Simulation summary

At the r²SCAN+rVV10 level, a surface Ru atom (bonded to 9 Ru, and to Cl of the adsorbate; 1.2 Å below the adsorbate-free surface's top heavy atom; one of 2 alike) beside intact adsorbed NbCl5 on Ru(0001) with a quarter monolayer of atomic oxygen adsorbed at hcp hollows in a (2×2) arrangement (coverage 0.99 per nm²) shows a min. Ru-Ru bond distance of 2.59 Å, a longest Ru–Ru bond of 2.73 Å and a r(Ru_surf–Cl_ads) of 2.46 Å.